Simulation summary

compound	space group	method	mean Bader basin volume (Ca) [Å³]	mean Bader basin volume (Fe) [Å³]	mean Bader basin volume (N) [Å³]
hexagonal FeCa₆N₅	#193	r2SCAN	13.7	18.1	20.7